Computed values

formula & case & method & electron affinity (EA) [eV] \\
\hline
vanadium oxymonochloride & nanosheet, under an in-plane biaxial strain of +4.8% & DFT (r2SCAN) & 5.77 \\